First-principles data

Ba3 Ga2 O6 in I4/mmm was studied in PBEsol, where its B_0 equals 107 GPa. Al3 Ga1 P3 Sb1 in Amm2 was studied in GFN1-xTB (tight binding), where its B_0 equals 71 GPa. Bi3 In4 P1 in P-43m was studied in r2SCAN, where its B_0 equals 41 GPa. Within PET-OMat-S (machine-learned potential), Pt1 Ti1 Zn1 in P4mm is found to have a B_0 of 136 GPa. Within PBEsol, GaAlNP in R3m is found to have a B_0 of 109 GPa. Within HSE06, In1 Ti1 Zr1 in P63/mmc is found to have a B_0 of 111 GPa. Be1 Cu1 P1 in P63mc was studied in SevenNet-l3i5 (machine-learned potential), where its B_0 equals 86 GPa. Within rVV10, Si2Sb2TeSe5 in P1 is found to have a B_0 of 29 GPa. WC-type ZrSe was studied in r2SCAN, where its B_0 equals 126 GPa. Al3 Ga1 In1 N5 in Imm2 was studied in PET-OMAD-S (machine-learned potential), where its B_0 equals 177 GPa. Within PBEsol, Ba1 O4 in C2/c is found to have a B_0 of 55 GPa. Within PET-OMat-S (machine-learned potential), Cu1 La1 Ni1 Sc1 in Amm2 is found to have a B_0 of 59 GPa. As1 Na1 Sn1 in R3m was studied in PBEsol, where its B_0 equals 30 GPa. Within PBEsol, Au1 Li1 Zr2 in P4/mmm is found to have a B_0 of 101 GPa. Sr2H2BrI in P4mm was studied in PBEsol+D3(BJ), where its B_0 equals 40 GPa. Within PBEsol, Na1 Sc1 Te2 in P-3m1 is found to have a B_0 of 35 GPa.